Computed values

| compound | symmetry | theory | remark | ΔH_f [eV atom⁻¹] |
|---|---|---|---|---|
| Ag₆SiSO₈ | No. 141 | r²SCAN | - | -1.1 |
| CdHg₂Zn₂S₅ | No. 160 | PBEsol+D3(BJ) | doubtful: it includes the strain energy of another functional's geometry | -0.5 |
| Ba₃In₂Bi₂Sb₂ | No. 8 | MACE-MPA-0 (machine-learned potential) | - | -0.7 |
| Al₂Si₂S₅O | No. 8 | HSE | - | -1.1 |